{"formula": "tetragonal Cd₂NiF₆", "sg": "P4₂/mnm, No. 136", "xc": "r2SCAN+U shifted to the HSE06 gap", "RI at 589 nm (polarization ⊥ c)": 1.55, "refractive index n in the crystallographic c direction at λ = 589 nm": 1.58}